amorphous Ta₂O₅ film surface with an areal OH density of 4.7/nm², reaction O-[C5H13O2Si]* + HfCl4 → O-HfCl3* + [C5H13O2Si]Cl at a full inhibitor layer of trimethoxy(propyl)silane (bound by Si(nPr)(OMe)3 + H* → SiC5H13O2* + CH4O; 1.6 per nm²), less one molecule per cell,, 1.27 nm² supercell, gas pressure 10 Pa; transition-state theory on ωB97M-V//r2SCAN+rVV10 (remark: not checked against measurements; one patch of a glass that a learned potential made; the slab has a lower form; with estimated vibrations); log10(net TOF / s⁻¹) at 150 °C, without competing reactions: -15.1; log10(net TOF / s⁻¹) at 250 °C, without competing reactions: -9.7; log10(net TOF / s⁻¹) at 350 °C, without competing reactions: -6.1
clean Ru(0001), reaction Ru(chd)(CO)3 → C9H7O3Ru* + H* (by C-H scission; Ru(chd)(CO)3 = tricarbonyl(1,3-cyclohexadiene)ruthenium) at a full inhibitor layer of acetic acid (bound by AcOH → C2H3O2* + ½ H2; 7.6 per nm²), 1.57 nm² supercell, gas pressure 10 Pa; transition-state theory on rev-vdW-DF2//r2SCAN+rVV10 (remark: not checked against measurements; a surface atom is drawn up, over an unknown barrier; from a constrained structure, not a true saddle; the final products' energy is unknown; the inhibitors move aside, over an unknown barrier; with estimated vibrations); log10(net TOF / s⁻¹) at 150 °C, without competing reactions: -70.9; log10(net TOF / s⁻¹) at 250 °C, without competing reactions: -58.1; log10(net TOF / s⁻¹) at 350 °C, without competing reactions: -49.4
amorphous Si3N4 with 4.3 NH2 and 4.3 NH per nm², reaction N-H* + MoO2Br2 → N-MoO2Br* + HBr at a full inhibitor layer of acetic acid (bound by AcOH + NH2* → C2H3O2* + NH3; 4.3 per nm²), less one molecule per cell,, 1.16 nm² cell, gas at 10 Pa; transition-state theory on optB88-vdW//r2SCAN+rVV10 (remark: not checked against measurements; its edge-sharing tetrahedra may be unusually reactive; one patch of a glass that a learned potential made; the slab has a lower form; with estimated vibrations); log10(net TOF / s⁻¹) at 250 °C, without competing reactions: -0.2; log10(net TOF / s⁻¹) at 400 °C, without competing reactions: -0.4; log10(net TOF / s⁻¹) at 550 °C, without competing reactions: -0.4
native oxide of tungsten, modeled as amorphous WO₃ with 4.1 OH per nm², reaction O-H* + Ru(EtCp)(NC4H4) → O-Ru(NC4H4)* + EtCpH (Ru(EtCp)(NC4H4) = (ethylcyclopentadienyl)(pyrrolyl)ruthenium), 1.46 nm² supercell, gas pressure 10 Pa; transition-state theory on HSE06-D3(BJ)//r2SCAN+rVV10 (remark: r2SCAN+rVV10 missed its lab check on sticking probabilities; a lower path may exist; one patch of a glass that a learned potential made; with estimated vibrations); log10(net TOF / s⁻¹) at 150 °C, without competing reactions: -13.4; log10(net TOF / s⁻¹) at 250 °C, without competing reactions: -8.2; log10(net TOF / s⁻¹) at 350 °C, without competing reactions: -6.4; log10(net TOF / s⁻¹) at 450 °C, without competing reactions: -5.2